Formula, Case, Functional, Remark, Isotropic component of the aluminum-27 hyperfine interaction [MHz], ²⁷Al anisotropic hyperfine constant b (A∥ = a + 2b) [MHz]
AlN, "Cr at the Al position (Cr(Al)), charge +1, spin 1, about C3v symmetry, nucleus: Al with 4 N at 1.88 to 1.92 Å, 4.95 Å from the atom with the most spin", DFT-HSE06, the isotropic part lacks core polarization, 0.19, 0.16